compound & symmetry & case & method & remark & result \\
\hline
TaAlSi & Fdd2 & - & DFT-LDA & - & N(E) within ~0.2 eV of E_F 0.308 states/eV per atom \\
MgZr₃C & Pm3̄m & - & r2SCAN+SOC & - & N(E) within ~0.2 eV of E_F 0.479 states/eV per atom \\
ScTi₂Al₄ & I4/mmm & - & DFT (r2SCAN) & - & N(E) within ~0.2 eV of E_F 0.838 states/eV per atom \\
ScZrRuPt & F4̄3m & -1% isotropic strain within the (001) plane & DFT (PBEsol) & - & N(E) within ~0.2 eV of E_F 0.703 states/eV per atom; mean Fermi velocity ⟨v_F⟩ 4.438 10⁵ m/s; strain energy -1.260 meV/atom; average in-plane normal stress (+ tensile, − compressive) 0.746 GPa \\
Ru₂FePd₅ & I4/mmm & - & HSEsol & not the ground state & N(E) within ~0.2 eV of E_F 0.453 states/eV per atom; spin polarization near E_F -46.06 %; largest local magnetic moment (spin contribution) 3.797 μB \\
Nb2CoIr3 & R-3m & - & PBEsol+SOC & - & N(E) within ~0.2 eV of E_F 1.249 states/eV per atom; largest local magnetic moment (spin contribution) 0.407 μB; maximum absolute local orbital moment 0.085 μB \\
In4NAs2Bi & P3m1 & - & DFT-LDA & - & N(E) within ~0.2 eV of E_F 0.215 states/eV per atom \\
NbRu₃Al₂ & Cmmm & - & DFT (PBEsol) & - & N(E) within ~0.2 eV of E_F 0.355 states/eV per atom; shear modulus (VRH average) 114.6 GPa; Young's modulus (Voigt–Reuss–Hill average) 295.8 GPa; intraband plasma frequency ω_p (isotropic average) 4.320 eV; (ρλ)_avg over directions 15.84 10⁻¹⁶ Ω m²; ν_VRH 0.291 \\
Ga2PbTe4 & C2/m & - & AM05 & - & N(E) within ~0.2 eV of E_F 0.221 states/eV per atom \\
Ru7Co & Fm-3m & - & DFT (r2SCAN) & - & N(E) within ~0.2 eV of E_F 1.019 states/eV per atom \\
ordered Pd₄Te₀.₅S₀.₅ & P4̄ & -2.4% isotropic strain within the (001) plane & WC & - & N(E) within ~0.2 eV of E_F 0.474 states/eV per atom \\
Ni3Zn & Pm-3m & - & PBEsol+SOC & - & N(E) within ~0.2 eV of E_F 1.099 states/eV per atom; largest local magnetic moment (spin contribution) 0.421 μB; maximum absolute local orbital moment 0.039 μB \\
Si₅C₃ & R3m & - & DFT-LDA & - & N(E) within ~0.2 eV of E_F 0.166 states/eV per atom \\
BaCrF₆ & R3̄m & - & MVS & - & N(E) within ~0.2 eV of E_F 0.844 states/eV per atom; spin polarization near E_F 100 %; largest local magnetic moment (spin contribution) 2.057 μB \\
TaZn₇ & Fm3̄m & - & DFT-LDA & - & N(E) within ~0.2 eV of E_F 0.297 states/eV per atom \\
Ti3W & Amm2 & - & DFT (PBEsol) & - & N(E) within ~0.2 eV of E_F 1.544 states/eV per atom; mean Fermi velocity ⟨v_F⟩ 2.427 10⁵ m/s; intraband plasma frequency ω_p (isotropic average) 4.476 eV; (ρλ)_avg over directions 7.980 10⁻¹⁶ Ω m² \\